{"formula": "FeCo₄Pd₃Pt₃Cu", "sg": "Pm", "xc": "DFT-PBEsol", "atomic volume [Å^3/atom]": 13}
{"formula": "ZrSbSe", "sg": "Immm", "xc": "hybrid DFT (HSE06)", "remark": "doubtful: it includes the strain energy of another functional's geometry", "formation energy from the elements [eV/atom]": -1.1}
{"formula": "Y₄ScAg₅(110) slab", "sg": "P4/mmm", "case": "film thickness 5.0 Å", "xc": "HSE03", "computed energy band gap [eV]": 0.0}
{"formula": "NaSrRhF₆", "sg": "P312", "case": "neutral missing fluorine atom, supercell of 27 atoms", "xc": "DFT-PBEsol", "computed widest band gap in the vicinity of the Fermi level [eV]": 0.913, "computed gap between the highest occupied and lowest unoccupied levels [eV]": 0.913}
{"formula": "HgSnBi2", "sg": "R-3m", "case": "(11-20) surface, 6.6 Å film", "xc": "hybrid DFT (HSE06)", "remark": "doubtful", "work function [eV]": 4.0}
{"formula": "Mg₄Sc₅Rh", "sg": "P4/mmm", "xc": "hybrid DFT (HSE06)", "remark": "doubtful", "density of states within about 0.2 eV of the Fermi energy [states/eV per atom]": 0.506}
{"formula": "IrRh₄(110) slab", "sg": "I4/m", "case": "film thickness 8.5 Å", "xc": "r2SCAN+D3(BJ)-ATM", "density of states within about 0.2 eV of the Fermi energy [states/eV per atom]": 1.376}
{"formula": "Ba₂CdTe₃", "sg": "Pnma", "case": "neutral missing cadmium atom, supercell of 48 atoms", "xc": "r2SCAN+D3(BJ)-ATM", "computed widest band gap in the vicinity of the Fermi level [eV]": 1.292, "computed gap between the highest occupied and lowest unoccupied levels [eV]": 0.086}